First-principles data

Compound & Symmetry & Case & Theory & Remark & Result \\
\hline
Fe5Pt2Pd2Ni & No. 99 & (110) surface plane, 7.5 Å film & hybrid DFT (HSE06) & - & calculated bandgap energy 0.0 eV \\
Fe6Ga2Al & No. 12 & (100) surface plane, 3.9 Å film & PBEsol+DMFT & doubtful: the cells may differ in a second way, such as a distortion that only some of them made, so their differences needn't come from the stated change & largest screened d-shell local moment in the paramagnetic phase 2.774 μ_B; highest instantaneous on-site magnetic moment of the d electrons 2.908 μ_B \\
SrRh2Sn2 & No. 139 & (100) surface plane, 4.4 Å film & DFT (r2SCAN) & - & vacuum work function 4.0 eV \\
Ti2MoGe2Si4 & - & (001) film, about 13 Å thick (on the ordered crystal's own axes), with Sn for the outermost Si & DFT (r2SCAN) & - & density of states within about 0.2 eV of the Fermi energy 0.354 states/eV per atom; spin polarization ratio near the Fermi energy 6.37 %; largest local spin magnetic moment μ_spin 1.018 μ_B \\
super-Cmcm InSb & - & - & DFT (LDA) & - & density of states within about 0.4 eV of the Fermi energy 0.371 states/eV per atom \\
BeCu2GeSe4 & I-42m & P substituting for Se, 1 in 16 & PBEsol+D3(BJ) & - & density of states within about 0.4 eV of the Fermi energy 0.271 states/eV per atom \\
Sr2Sc2Bi2S & No. 139 & (100) surface plane, 9.7 Å film & HISS & - & vacuum work function 2.9 eV \\
Ir3Ni & No. 123 & (110) surface plane, 7.6 Å film & DFT (r2SCAN) & - & γ_surf 3.1 J/m^2 \\
Ir8Rh & - & (100) film, about 8 Å thick ({110} on the underlying cubic axes), with Au for the outermost Ir & DFT (PBEsol) & - & vacuum work function 5.3 eV \\
WCr2 & - & (001) film, about 13 Å thick, with Mo for the outermost Cr & PBEsol+DMFT & - & largest screened d-shell local moment in the paramagnetic phase 0.167 μ_B; highest instantaneous on-site magnetic moment of the d electrons 1.907 μ_B; quasiparticle mass enhancement factor m*/mb 1.165 \\
LaY2AlC & No. 123 & neutral La vacancy defect (Vac_{La}), 40-atom cell & DFT (PBEsol) & - & density of states within about 0.4 eV of the Fermi energy 0.696 states/eV per atom \\
PtNi4 & No. 87 & (110) surface plane, 4.0 Å film & DFT (r2SCAN) & - & density of states within about 0.2 eV of the Fermi energy 1.234 states/eV per atom; spin polarization ratio near the Fermi energy -69.79 %; largest local spin magnetic moment μ_spin 0.978 μ_B \\
MgLu2Ge2 & P4/mbm & Ga substituting for Ge, 1 in 12 & r2SCAN+SOC & - & density of states within about 0.4 eV of the Fermi energy 0.292 states/eV per atom \\
ordered Rb0.5Li0.5Cl & No. 129 & - & hybrid DFT (HSE06) & - & calculated bandgap energy 6.1 eV \\
VGaO3 & No. 63 & (110) surface plane, 9.0 Å film & BEEF-vdW & not the ground state & valence band maximum below the vacuum level 5.0 eV \\
TaNbW2Co8 & P3m1 & Ni substituting for Co (site 2 of 4), 1 in 24 & mBEEF & - & density of states within about 0.4 eV of the Fermi energy 1.358 states/eV per atom \\